Simulation summary

HSE06@PBE predicts that GaIn5P6 (space group P3m1) has a calculated bandgap energy of 1.22 eV.
In experiments on unstrained SnS2 (CdI2 type, P-3m1), the smallest direct gap is 2.88 eV (single crystal, forbidden direct transitions, optical absorption). PBEsol+D3 predicts that 2H-SnS2 (space group P-3m1) (+3% biaxial strain in the (0001) plane, other dimensions held) has a calculated minimum direct band gap of 1.084 eV.